DFT results

r²SCAN+rVV10 predicts that SiH2(NHtBu)2 adsorbed on bare rutile SnO2(110) (coverage 0.58 per nm², intact) (remark: at best metastable, as a reacted form is lower in r2SCAN+rVV10) has a shortest bond from adsorbate N to surface Sn of 2.36 Å, a shortest bond from adsorbate H to surface Sn of 2.00 Å, a shortest hydrogen bond (N-H···O, from the adsorbate's H to the acceptor) of 1.85 Å, a largest change in Si-N bond length on adsorption of 0.090 Å, a largest change in C-N bond length on adsorption of 0.085 Å and a largest change in Si-H bond length on adsorption of 0.058 Å.